Computed values

[GGA-PBE] CoAg (P-6m2), (11-20) surface, 5.3 Å film (remark: doubtful: it includes the strain energy of another functional's geometry): surface energy = 1.3 J/m2
[r²SCAN+rVV10] Ta2W (P4/mmm), (110) surface, 6.9 Å film: work function = 4.9 eV
[GGA-PBE] Hf2S (P63/mmc), (10-10) surface, 5.9 Å film: surface energy = 2.0 J/m2
[r²SCAN] C15 ZrMo2, neutral molybdenum-site vacancy (V_Mo), 24-atom cell, Mo-rich: formation energy = 3.6 eV
[LDA] tetragonal Fe4Co(001) surface (I4/mmm, No. 139), 7.0 Å film: density of states within about 0.2 eV of the Fermi level = 1.271 states/eV per atom, spin polarisation near the Fermi level = -63.16 %, largest spin moment on one atom = 2.799 μB
[GGA-PBE] orthorhombic In2GaTe3 (Immm, No. 71), neutral tellurium-on-indium antisite (Te_In), 30-atom cell, from the pure elements: formation energy = 0.9 eV
[GGA-PBE] orthorhombic ZnAuGe2(100) surface (Pmn21, No. 31), 4.0 Å film: mean distance to the nearest neighbour = 2.565 Å, distance between the film's outermost nuclei = 3.027 Å, shortest distance between two atoms = 2.558 Å
[GGA-PBE] trigonal In2GaSbAs2 (P3m1, No. 156), cadmium-on-gallium substitution (Cd_Ga), 1 in 4: substitution energy = 0.7 eV
[GGA-PBEsol] monoclinic HfTi (Cm, No. 8): calculated band gap = 0.0 eV
[PW91] rhombohedral Ti2Pd3Si2 (R3m, No. 160): density of states within about 0.4 eV of the Fermi level = 0.452 states/eV per atom
[GGA-PBE] cubic Cu4OSe(110) surface (P-43m, No. 215), 13.2 Å film: ionization energy = 5.1 eV
[GGA-PBE] cubic ZnPb(110) surface (Pm-3m, No. 221), 7.8 Å film: density of states within about 0.2 eV of the Fermi level = 0.526 states/eV per atom